Calculated properties

With PET-OMat-S (machine-learned potential), we obtain for cubic scandium nitride a modulus of rigidity (Hill average) of 152.5 GPa, a polycrystalline Young's modulus (Hill) of 363.3 GPa, a C11 of 379.3 GPa, a C12 of 104.4 GPa, a C44 of 163.5 GPa and a Poisson's ratio from the Hill-averaged bulk and shear moduli of 0.191.
Calculations on the (10-10) surface of Cs2CaCdI6 (space group P-3m1) (7.1 Å film) with HSE06 hybrid DFT yield an ionization potential of 6.13 eV.